Simulation summary

At the r²SCAN on HSE06 geometries level, ruthenium incorporated on the titanium sublattice in tetragonal SrTiO₃ (charge +2, spin 1, about C1 symmetry, nucleus: Ru with 6 O at 1.86 to 1.97 Å, part of the defect and with the most spin) (remark: not checked against measurements; some of the distortion may be the host's own) shows a ¹⁰¹Ru NQCC (eQV_zz/h) of -69.9 MHz.
At the r²SCAN on HSE06 geometries level, ruthenium incorporated on the titanium sublattice in rutile TiO₂ (P4₂/mnm) (charge +2, spin 1, about C2 symmetry, nucleus: Ru with 6 O at 1.80 to 2.07 Å, part of the defect and with the most spin) (remark: not checked against measurements) shows a ¹⁰¹Ru NQCC (eQV_zz/h) of 129 MHz.
At the HSE06 hybrid DFT level, Ru on Zn's site in wurtzite ZnO (P63mc) (charge 0, spin 2, about Cs symmetry, nucleus: Ru with 4 O at 2.08 to 2.21 Å, part of the defect and with the most spin) (remark: not checked against measurements) shows a ¹⁰¹Ru NQCC (eQV_zz/h) of -187 MHz and a quadrupolar asymmetry parameter η_Q of 0.39.
According to DD-PBE0 on HSE06 geometries, Ru on C's site in C (Fd-3m) (charge -1, spin 1/2, about C3v symmetry, nucleus: Ru with 12 C at 1.81 to 2.58 Å, part of the defect and with the most spin) (remark: not checked against measurements) has a ¹⁰¹Ru NQCC (eQV_zz/h) of -319 MHz.